{"compound": "β-Si₃N₄(0001) surface with 6.0 Cl atoms and 6.0 NH groups per nm²", "system": "reaction aniline → NHPh* + H* (by N-H scission, opening one of the surface's Si-N bonds), 1.50 nm² cell", "method": "r²SCAN+rVV10", "length of the new H-N bond in the product [Å]": 1.01, "length of the new N-Si bond in the product [Å]": 1.71}
{"compound": "clean (100)-oriented TiN surface", "system": "reaction HfCpCl3 → C5H4Cl3Hf* + H* (by C-H scission, with the H going to the surface's N; HfCpCl3 = trichloro(cyclopentadienyl)hafnium), 1.16 nm² cell", "method": "r²SCAN+rVV10", "length of the new H-N bond in the product [Å]": 1.06}